First-principles data

Within DFT-HSE06, the (110) surface of Li2Cu2TeO6 (C2/m) (ending in O over Cu, from the bulk band edges) is found to have an electron affinity χ of 3.2 eV.
The (121) surface of PdU2S4 (Fdd2) (ending in U over 3 S, from the bulk band edges) was studied in DFT-r2SCAN, where its electron affinity χ equals 4.2 eV.
Within DFT-r2SCAN, an AsBePSi(011) slab (I2$_{1}$2$_{1}$2$_{1}$) (top layer a half-occupied layer of As, then Be, from the bulk band edges) is found to have an electron affinity χ of 3.8 eV.
Within DFT-r2SCAN, the (110) surface of MgGe2O5 (P-1) (ending in O over O, O and O, from the bulk band edges) is found to have an electron affinity χ of 4.5 eV.
Within DFT-HSE06, a HMnO$_{7}$P$_{2}$(100) slab (P2$_{1}$/c) (top layer Mn, then a half-occupied layer of O, a half-occupied layer of O and PO, from the bulk band edges) is found to have an electron affinity χ of 5.0 eV.
Within DFT-r2SCAN, the (10-11) surface of Sr3LaRhO6 (R-3c) (ending in half a plane of Rh over O, from the bulk band edges) is found to have an electron affinity χ of 1.7 eV.
Within DFT-HSE06, the (103) surface of Cu2GaAlTe4 (I-42m) (ending in half a plane of Cu over Te and Al, from the bulk band edges) is found to have an electron affinity χ of 4.0 eV.
a F$_{6}$Ga$_{2}$Mn(110) slab (C2/c) (top layer MnF, then 2 F, from the bulk band edges) was studied in DFT-HSE06, where its electron affinity χ equals 1.7 eV.
Within DFT-r2SCAN, a BiBrO$_{2}$Sr(101) slab (Cmcm) (top layer BiBrO2Sr, then BiBrO2Sr, from the bulk band edges) is found to have an electron affinity χ of 1.5 eV.
The (001) surface of LiSr2ReN4 (P21/m) (ending in Sr over N, from the bulk band edges) was studied in DFT-HSE06, where its electron affinity χ equals 0.7 eV.
Within r2SCAN+rVV10, a Ba$_{6}$S$_{3}$Se$_{2}$Te(11$\bar{2}$) slab (C2/m) (top layer Ba, then Ba$_{4}$TeSe$_{2}$S$_{3}$, from the bulk band edges) is found to have an electron affinity χ of 2.4 eV.
a Mg$_{2}$O$_{4}$Pd(110) slab (Cmmm) (top layer a half-occupied layer of Mg, then 2 O, from the bulk band edges) was studied in DFT-HSE06, where its electron affinity χ equals 1.2 eV.
Within DFT-HSE06, the (103) surface of Cu2InAlTe4 (I-42m) (ending in half a plane of Cu over Te, from the bulk band edges) is found to have an electron affinity χ of 4.0 eV.
Within DFT-r2SCAN, an O$_{5}$Te$_{2}$(102) slab (P2$_{1}$) (top layer TeO, then 3 O, from the bulk band edges) is found to have an electron affinity χ of 4.9 eV.
Within r2SCAN+rVV10, an Ag$_{2}$P$_{2}$S$_{11}$Ti$_{2}$(001) slab (Pnma) (top layer 3 S, then 2 Ti, from the bulk band edges) is found to have an electron affinity χ of 4.9 eV.
a trigonal FeGa$_{2}$S$_{4}$(0001) slab (top layer S, then Ga, from the bulk band edges) was studied in r2SCAN+rVV10, where its electron affinity χ equals 3.9 eV.
Within r2SCAN+rVV10, a Cu$_{2}$Ga$_{2}$STe$_{3}$(20$\bar{1}$) slab (C2) (top layer Cu, then S, from the bulk band edges) is found to have an electron affinity χ of 4.1 eV.
Within DFT-r2SCAN, a CaO$_{12}$Sn$_{4}$Sr$_{3}$(010) slab (Pm) (top layer Sr$_{2}$O$_{2}$, then 2 O, from the bulk band edges) is found to have an electron affinity χ of 1.6 eV.
a CuP$_{15}$(1$\bar{1}$0) slab (P$\bar{1}$) (top layer 2 P, then P, from the bulk band edges) was studied in r2SCAN+rVV10, where its electron affinity χ equals 4.0 eV.
Within DFT-HSE06, a Cs$_{3}$HO$_{8}$Se$_{2}$(101) slab (P2$_{1}$/m) (top layer 2 O (out of SeO$_{2}$), then Cs, Se (out of SeO$_{2}$) and O, from the bulk band edges) is found to have an electron affinity χ of 2.0 eV.
an Ag$_{2}$GeHgSTe$_{3}$(110) slab (Cm) (top layer a half-occupied layer of Te, then Ag, from the bulk band edges) was studied in DFT-HSE06, where its electron affinity χ equals 5.0 eV.
an AgInSeTe(11$\bar{1}$) slab (Cc) (top layer Ag, then Se and Ag, from the bulk band edges) was studied in r2SCAN+rVV10, where its electron affinity χ equals 4.9 eV.
an AlIn$_{3}$Sb$_{4}$(110) slab (P$\bar{4}$3m) (top layer InAlSb$_{2}$, then In$_{2}$Sb$_{2}$, from the bulk band edges) was studied in r2SCAN+rVV10, where its electron affinity χ equals 4.3 eV.
an Ag$_{2}$AlInTe$_{4}$(110) slab (I$\bar{4}$) (top layer Te, then AgIn, from the bulk band edges) was studied in r2SCAN+rVV10, where its electron affinity χ equals 4.2 eV.
a MnNiO$_{7}$P$_{2}$(20$\bar{1}$) slab (C2) (top layer O, then O, a half-occupied layer of NiMnP$_{2}$O$_{2}$ and O, from the bulk band edges) was studied in r2SCAN+U, where its electron affinity χ equals 4.0 eV.
an O$_{4}$SZn(110) slab (Pnma) (top layer O, then O and O, from the bulk band edges) was studied in DFT-r2SCAN, where its electron affinity χ equals 3.1 eV.
an Ag$_{2}$CdSiTe$_{4}$(112) slab (I$\bar{4}$2m) (top layer 2 Te, then Te, from the bulk band edges) was studied in r2SCAN+rVV10, where its electron affinity χ equals 4.7 eV.
an Ag$_{2}$CdSSe$_{3}$Sn(111) slab (Cm) (top layer Se, then Sn, from the bulk band edges) was studied in DFT-HSE06, where its electron affinity χ equals 5.0 eV.
Within DFT-r2SCAN, a F$_{10}$RbSm$_{3}$(110) slab (Fm$\bar{3}$m) (top layer F (out of 5 F), then 2 F, 2 Sm, 4 F (out of 5 F) and Rb$_{2}$Sm$_{2}$F$_{6}$, from the bulk band edges) (remark: 4f levels left out) is found to have an electron affinity χ of 0.4 eV.
an alpha-BO$_{7}$PZn$_{3}$(010) slab (top layer a half-occupied layer of Zn, then BO$_{2}$, from the bulk band edges) was studied in DFT-r2SCAN, where its electron affinity χ equals 2.8 eV.
The (010) facet of high-pressure clinoenstatite (MgO$_{3}$Si) (top layer MgO$_{2}$, then MgSi$_{2}$O$_{2}$, from the bulk band edges) was studied in DFT-r2SCAN, where its electron affinity χ equals 1.8 eV.
a F$_{6}$MnNb(011) slab (P$\bar{1}$) (top layer a half-occupied layer of F, then 2 F and MnNb, from the bulk band edges) was studied in DFT-HSE06, where its electron affinity χ equals 3.9 eV.